Calculated properties

We ran DFT (PBEsol) on LaYSi (I4/mmm) and found that its lattice constant a is 4.445 Å, its lattice constant c is 16.26 Å, its density is 5.291 g/cm³, its mean distance to the nearest neighbour is 3.063 Å and its shortest distance between two atoms is 3.028 Å.
When TiAl2 (Cmcm) is calculated with r2SCAN meta-GGA, the density of states within about 0.4 eV of the Fermi level is 0.632 states/eV per atom.
When Va_N[0] (next to 3 Ge) in Ge5SiN8 (I-4) (28-atom cell, μi = μi(pure element)) is calculated with PET-OMat-S (machine-learned potential), the defect formation energy is 2.14 eV.
When Sc2TiSiO7 (Cm) is calculated with DFT (PBE) (remark: doubtful: it includes the strain energy of another functional's geometry), the energy of mixing from Sc2Si2O7 and Sc2Ti2O7 in the C2/m structure is 6.177 meV/atom.